cubic diamond (C), Pd$_{C}$ center, charge -2, spin 1, about C3v symmetry, nucleus: Pd with 12 C at 1.88 to 2.56 Å, part of the defect and with the most spin
functional: DD-PBE0 on HSE06 geometries
spin density integrated over the atom's Voronoi cell: 0.624 electrons

zinc-blende BN, Pd$_{B}$ center
functional: G0W0@r2SCAN + r2SCAN relaxation energies
remark: less sure for a partly filled d or f shell; a charge may not be stable; an unsure finite-size correction; the host's gap may be too narrow; not converged with the cell's size; not checked against measurements
(-2/-3) charge transition level above the VBM: 6.12 eV

gas-phase dissociative ionization e⁻ + Se(tBu)2 → Se(tBu) + tBu⁺ + 2 e⁻
functional: B2GP-PLYP-D3(BJ)//ωB97X-D3(BJ)
remark: not checked against measurements
0 K thermochemical threshold energy: 9.06 eV

substitutional Zn on an Hf site near the amorphous HfO$_{2}$/amorphous InGa$_{3}$Zn$_{2}$O$_{8}$ interface, 1.7 Å from interface 1 in a-HfO$_{2}$, coordinated by 6 O
functional: r2SCAN meta-GGA
remark: one site in one model; a metastable level in HSE06; not converged with the cell's size; the same calculation in HSE06 missed its lab check
ε(-1/-2) − E$_{VBM}$, a-InGa$_{3}$Zn$_{2}$O$_{8}$: 0.90 eV

the reaction CHCHC* → CHC* + CH* on Al-terminated Ni2Al3(10-11)
functional: r2SCAN+rVV10//rev-vdW-DF2
remark: the same calculation in rev-vdW-DF2 missed its lab check; a much lower path may exist
forward activation barrier from the adsorbed reactant: 1.42 eV

In_1 on Au(111)
functional: DFT (PBEsol)
remark: the same calculation in r2SCAN+rVV10 missed its lab check on barriers
lowest hopping diffusion barrier: 0.068 eV
E$_{exch}$, barrier for swapping with a top-layer atom: 0.797 eV

rutile TiO$_{2}$ (space group P4$_{2}$/mnm, #136), Pd$_{Ti}$ center, spin magnetic moments of 2 and 1 μB in charge states +2 and +1, respectively
functional: DD-r2SCAN
remark: the same atoms are lower as another defect; depends on the cell's size; such values missed their lab check
effective mode energy in charge state +2, one-dimensional +2/+1 configuration coordinate: 25 meV
Franck–Condon energy E$_{FC}$ in final charge state +1, from the ground-state geometry of initial charge state +2: 1.01 eV
mean number of phonons emitted (Huang–Rhys factor) on relaxing in charge state +1 from the charge +2 geometry: 30
effective mode energy in charge state +1, one-dimensional +2/+1 configuration coordinate: 27 meV
luminescence band width at 0 K for capture of an electron by the defect with charge +2: 0.47 eV

gaseous Si2H3, name: disilenyl radical
functional: G0W0@ωB97X-D3(BJ)//ωB97X-D3(BJ)
remark: not checked against measurements
negative of the energy of occupied level 1 relative to vacuum, counted from the highest, degenerate levels grouped: 8.6 eV
negative of the energy of occupied level 2 relative to vacuum, counted from the highest, degenerate levels grouped: 8.9 eV
negative of the energy of occupied level 3 relative to vacuum, counted from the highest, degenerate levels grouped: 9.1 eV
negative of the energy of occupied level 4 relative to vacuum, counted from the highest, degenerate levels grouped: 10.9 eV
negative of the energy of occupied level 5 relative to vacuum, counted from the highest, degenerate levels grouped: 11.1 eV
negative of the energy of occupied level 6 relative to vacuum, counted from the highest, degenerate levels grouped: 13.0 eV